* Rb5Cl3Br2 (Immm), biaxially strained by +0.5% in the (001) plane: DFT (PBEsol) longest distance from Rb to its first shell of neighbours 3.419 Å, strain normal to the (001) plane -0.411 %
* CsRbLi4Cl6 (C2/m), biaxially strained by -0.5% in the (001) plane: DFT (PBE) longest distance from Rb to its first shell of neighbours 4.414 Å, strain normal to the (001) plane 0.225 %
* RbNaLi2Cl6 (Pmm2): DFT (PBEsol) longest distance from Rb to its first shell of neighbours 3.603 Å
* rubidium graphite (RbC8) (Fddd), at a pressure of 16 GPa: r2SCAN meta-GGA longest distance from Rb to its first shell of neighbours 2.859 Å, change in volume -16.62 %
* Rb2Pd3Se4 (Fddd), [010] axis strained uniaxially by -1%: DFT (PBEsol) longest distance from Rb to its first shell of neighbours 4.193 Å, mean transverse strain 0.356 %
* RbAuSe (Cmcm): DFT (PBE) longest distance from Rb to its first shell of neighbours 4.299 Å
* Rb4SnO4 (P-1), [100] axis strained uniaxially by +3%: DFT (PBE) longest distance from Rb to its first shell of neighbours 3.543 Å, mean transverse strain -0.943 %
* KRbY2Cd2As4 (Cm), biaxially strained by -1.5% in the (001) plane: DFT (PBEsol) longest distance from Rb to its first shell of neighbours 4.250 Å, strain normal to the (001) plane 1.152 %